At the rev-vdW-DF2 level, the (100) surface of Si2GeSn (space group Ama2) (10.0 Å film, hydrogen-capped) shows an electron affinity of 3.9 eV. According to PET-OMat-S (machine-learned potential), PtZn7Ag (space group Fmm2) has a ΔE_f of -0.1 eV/atom. At the DFT-PBEsol level, ordered PbS0.5Se0.25Te0.25 (space group P4mm) shows a calculated electronic band gap of 0.3 eV. At the HSEsol+SOC level, a Sn-for-Zr substitution in Hf3Zr2C2N3 (space group C2/m) (1 in every 6 substituted) shows an electronic DOS in a window of about ±0.4 eV centered on the Fermi energy of 0.197 states/eV per atom. At the r²SCAN+SOC level, a P-for-Se substitution (site 1 of 3) in Cu3SbSe4 (space group Pmn2_1) (1 in every 16 substituted) shows an electronic DOS in a window of about ±0.4 eV centered on the Fermi energy of 0.338 states/eV per atom. According to mTASK, a Te-for-Cl substitution in Cs2CaCl2I2 (space group I4/mmm) (1 in every 10 substituted) has a total spin magnetic moment of the cell of 0.999 μB and a maximum local spin moment of 0.482 μB. According to DFT (LDA), benitoite-type BaSi4O9 (remark: doubtful: it includes the strain energy of another functional's geometry) has a ΔE_f of -3.3 eV/atom. According to OFR2, Pb substituting for In in Mg3In (space group P63/mmc) (1 in 12) (remark: doubtful: it includes the strain energy of another functional's geometry) has a substitutional energy of 0.1 eV. At the DFT (LDA) level, GeSi6C (space group Amm2) shows an electronic DOS in a window of about ±0.4 eV centered on the Fermi energy of 0.114 states/eV per atom. At the DFT-r2SCAN level, neutral Zn on the Ga site (site 2 of 3) in Ca2Zn3Ga4Al (space group P-4m2) (40-atom supercell) shows an average displacement of first-nearest-neighbor atoms away from the defect site of -0.022 Å and a maximum change in position of a host atom of 0.043 Å. According to HSE12s, a (101) film of EuAgSeF (about 11 Å thick) has a magnetic moment per atom of 1.8 μ_B/atom. According to HISS, the (100) surface of PbBiO2F (space group P21/m) (12.3 Å film) has an IP of 6.3 eV. According to EV93, a C-for-N substitution in Ca2PtAuN (space group P4/mmm) (1 in every 8 substituted) has an electronic DOS in a window of about ±0.4 eV centered on the Fermi energy of 0.410 states/eV per atom. According to r²SCAN+D3(BJ), HgTcF6 (space group C2/m) has a lattice parameter along the a axis of 5.512 Å, a b-axis lattice constant of 7.788 Å, a length of lattice vector c of 5.481 Å, a mass density of 5.963 g/cm3, an average nearest-neighbor distance of 1.963 Å and a mean bond length at the Tc site for 6-fold coordination of 1.916 Å. At the PET-MAD-S 1.6 (machine-learned potential) level, ordered Ta0.25Nb0.75Ru3 (space group Im-3m) shows a volume per atom of 15 Å³ per atom. At the rev-vdW-DF2 level, TiMo2NbTe3Se5 (space group Pm) shows a ΔE_f of -0.6 eV/atom.